orthorhombic Bi2InAuCuAg [No. 25], 1 + 1 superlattice by r2SCAN -> DOS within ~0.4 eV of E_F 0.348 states/eV per atom